{"compound": "lone Al adatom on 3% biaxially compressed Cu(110)", "method": "RPBE", "remark": "not checked against measurements; the adatom is metastable, as it's lower once it enters or rearranges the surface", "activation energy for surface diffusion by hopping, second-lowest-barrier direction [eV]": 1.070, "exchange-mechanism migration barrier of the adatom at the surface [eV]": 0.102}